Calculated properties

## hafnium(IV) oxide (#29), complex formed by Hf-site Si and a missing O atom, charge -3, spin 1/2, on the O site with 3 Hf at a mean 2.10 Å, about C1 symmetry, nucleus: Hf with 6 O at 2.03 to 2.23 Å, 3.14 Å from the atom with the most spin
DFT-HSE06 results
remark: the electron may be partly the host's own
net spin within the atom's Voronoi cell: 0.236 electrons
N<sub>s</sub>↑ − N<sub>s</sub>↓ in the atom's PAW sphere: 0.006 electrons
local p-channel spin population (PAW-sphere projection): 0.006 electrons
d-orbital spin population in the atom's PAW sphere: 0.145 electrons

## diamond cubic elemental silicon (#227), complex formed by a substitutional Pt impurity and a substitutional Zn impurity, charge -1, spin 1/2, about Cs symmetry, nucleus: Pt with 3 Si at 2.32 to 2.34 Å and 1 Zn at 2.54 Å, part of the defect and with the most spin
DFT-HSE06 results
remark: sensitive to the k-mesh
net spin within the atom's Voronoi cell: 0.233 electrons
N<sub>s</sub>↑ − N<sub>s</sub>↓ in the atom's PAW sphere: -0.001 electrons
local p-channel spin population (PAW-sphere projection): 0.024 electrons
d-orbital spin population in the atom's PAW sphere: 0.094 electrons

## alpha-quartz SiO2 (P3221), Ga on Si's site next to P on Si's site, charge +1, spin 1/2, about C1 symmetry, nucleus: Si with 4 O at 1.59 to 1.69 Å, 1.69 Å from the atom with the most spin
DFT-HSE06 results
remark: HSE06, which gave the structure, may spread the hole too far
net spin within the atom's Voronoi cell: -0.013 electrons
N<sub>s</sub>↑ − N<sub>s</sub>↓ in the atom's PAW sphere: -0.004 electrons
local p-channel spin population (PAW-sphere projection): -0.010 electrons
d-orbital spin population in the atom's PAW sphere: -0.004 electrons

## m-zirconium(IV) oxide, complex formed by O-site Cl and a missing O atom, charge 0, spin 1/2, on the O site with 3 Zr at a mean 2.09 Å and the O site with 3 Zr at a mean 2.09 Å, about C1 symmetry, nucleus: Zr with 7 O at 2.06 to 2.25 Å, 3.36 Å from the atom with the most spin
PBEsol on HSE06 geometries results
net spin within the atom's Voronoi cell: 0.029 electrons